Simulation summary

hexagonal RuZrB(11-20) surface (P-62m)
functional: r²SCAN
surface energy: 3.00 J m⁻²

orthorhombic Ga3Se2S (Cmcm)
functional: HSE06
calculated bandgap: 2.09 eV

orthorhombic Sr2CN2F2 (Cmce)
functional: r2SCAN+rVV10
magnetic moment per atom: 0.00 μ_B/atom

orthorhombic Ga3Ru4As3 (C222)
functional: r2SCAN+rVV10
heat of formation: -0.34 eV per atom

rhombohedral Mo3Li2Se4(11-20) surface (R-3)
functional: r²SCAN
surface energy: 0.90 J m⁻²

Zr2Pt2InSb (P-4m2)
functional: r²SCAN
average volume per atom: 21.7 Å³/atom

rhombohedral LiSb5Te2 (R-3m)
functional: r2SCAN+D4
heat of formation: -0.17 eV per atom

tetragonal Na3ON3 (P4/mbm)
functional: G0W0 with the Bethe-Salpeter equation (from r2SCAN)
lowest G₀W₀-BSE excitation energy at Q = 0: 3.41 eV
calculated excitonic binding energy entering the optical bandgap: 0.99 eV

orthorhombic Y4RbGe5 (Cmcm)
functional: r²SCAN
average volume per atom: 27.4 Å³/atom

orthorhombic Ta2Hf2Ba2RbCsO12 (Pmma)
functional: r²SCAN
shear elastic modulus: 52 GPa
modulus of elasticity: 132 GPa

cubic Ni16V6Si7B (Fm-3m), no spin
functional: r²SCAN
heat of formation: -0.52 eV per atom

Cu2O (P21/m)
functional: r2SCAN+U+rVV10
bulk modulus K: 70 GPa
observed: Cu2O (Cu2O type, Pn-3m): bulk modulus 111.96 GPa (adiabatic, Hill average from single-crystal elastic constants, ultrasonic pulse)

hexagonal Ni2TaLaSi2 (P6_3/mmc)
functional: r²SCAN
average vacancy-set energy: 2.04 eV

Ba3ScNb3O12 (R-3m)
functional: HSE06
calculated bandgap: 3.61 eV

cubic Rh2HgS4 (Fd-3m)
functional: r²SCAN
heat of formation: -0.54 eV per atom

triclinic SnCd3Te5 (P1)
functional: HSE06
calculated min. direct gap: 1.26 eV

triclinic Bi10Ge4O23(0 1 -2) surface (P1)
functional: r²SCAN
surface energy: 0.60 J m⁻²

orthorhombic Au2BaSiSe4 (I222)
functional: r2SCAN+rVV10
heat of formation: -0.84 eV per atom

PdTi39N40 (Cm)
functional: r²SCAN
density: 5.51 g cm⁻³
atomization energy per atom: 6.60 eV per atom
N(E_F): 0.40 per eV per atom

monoclinic Ni2ThY2 (C2/m)
functional: r²SCAN
average volume per atom: 22.8 Å³/atom

tetragonal PdCs8I6 (I4/mmm)
functional: r2SCAN+rVV10
average volume per atom: 48.2 Å³/atom

Ga2Si2O7 (P-1), no spin
functional: HSE06
calculated bandgap: 5.75 eV

rocksalt SnTe (Fm-3m)
functional: r²SCAN
bulk modulus K: 44 GPa
observed: bulk modulus 42 GPa (rock-salt)

tetragonal GaFe4B4 (P-4m2)
functional: r²SCAN
bulk modulus K: 223 GPa